Computed values

DFT-PBEsol gives GdGeNi₄ (Cmmm) a mean density of states in a window of roughly ±0.4 eV centred on E_F of 0.666 states/eV per atom, a degree of spin polarisation around E_F of 1.49 %, a VRH shear modulus G of 71.04 GPa, a Young's modulus (Voigt–Reuss–Hill average) of 186.0 GPa, a largest local magnetic moment (spin contribution) of 6.952 μ_B and a Poisson's ratio (Voigt–Reuss–Hill average) of 0.309.
r2SCAN+rVV10+SOC gives Pt₅SbSi (P4/mmm) a mean density of states in a window of roughly ±0.4 eV centred on E_F of 0.413 states/eV per atom.
DFT (LDA) predicts that an indium substitutional on zinc (In_{Zn}) (8-fold site) in AuIr₂Zn₃ (C2/m) (1/12 substitution) has a mean density of states in a window of roughly ±0.4 eV centred on E_F of 0.253 states/eV per atom.
hybrid DFT (HSE06) predicts that a copper substitutional on iron (Cu_{Fe}) (next to 3 Fe and 5 Si) in diiron silicide (P3̄m1) (1/24 substitution) has a mean density of states in a window of roughly ±0.4 eV centred on E_F of 0.346 states/eV per atom, a degree of spin polarisation around E_F of -27.09 %, a net magnetic moment of the simulation cell (spin only) of 53.09 μ_B and a largest local magnetic moment (spin contribution) of 3.008 μ_B.
DFT (r2SCAN) predicts that an iron substitutional on nickel (Fe_{Ni}) in C15 Ni₂Np (25% Fe substitution) (remark: doubtful) has a mean density of states in a window of roughly ±0.4 eV centred on E_F of 1.190 states/eV per atom, a degree of spin polarisation around E_F of 55.78 %, a net magnetic moment of the simulation cell (spin only) of 5.538 μ_B and a largest local magnetic moment (spin contribution) of 3.853 μ_B.
hybrid DFT (HSE06) predicts that As₂Si₂TaV (P4mm) has a mean density of states in a window of roughly ±0.4 eV centred on E_F of 0.170 states/eV per atom.
HSE12s predicts that Ag₄As₃Ba₂Sb (P4̄m2) has a mean density of states in a window of roughly ±0.4 eV centred on E_F of 0.258 states/eV per atom.
DFT (r2SCAN) gives Lu substituting for Sc (next to 2 Cu and 10 Si) in Sc2CuSi3 (Fmmm) (1 in 12) a mean density of states in a window of roughly ±0.4 eV centred on E_F of 0.324 states/eV per atom.